Simulation summary

compound & space group & functional & density of states N(E) averaged over approximately EF ± 0.2 eV [states/eV per atom] & unscreened plasma energy averaged over polarisation directions [eV] & unscreened plasma energy in the basal plane [eV] & c-axis unscreened plasma energy [eV] & directionally averaged resistivity–mean free path product [10⁻¹⁶ Ω m²] & resistivity–mean free path product in the basal plane [10⁻¹⁶ Ω m²] \\
\hline
IrCuGa4 & I422 & r2SCAN & 0.417 & 5.848 & 6.107 & 5.291 & 10.67 & 9.726 \\